Simulation summary

DFT-r2SCAN run on SnSi7Ge8 (Pmm2), Pb substituting for Si (site 4 of 5), 1 in 14 finished: calculated widest gap near the Fermi level = 0.348 eV, calculated gap between filled and empty levels = 0.348 eV
TM run on CeNiB4 (I4/mmm) (remark: doubtful: it includes the strain energy of another functional's geometry) finished: formation energy = -0.62 eV per atom
optB88-vdW run on LaYCu2S2Te2 (Pc) (remark: doubtful: it includes the strain energy of another functional's geometry) finished: energy of mixing from YCuSTe and LaCuSTe in the P21/c structure = 7.960 meV/atom
DFT-r2SCAN run on hafnium titanate (P2/c) (remark: doubtful: the cells may differ in a second way, such as a distortion that only some of them made, so their differences needn't come from the stated change) finished: hole mass (harmonic mean over directions) = 2.128 m_e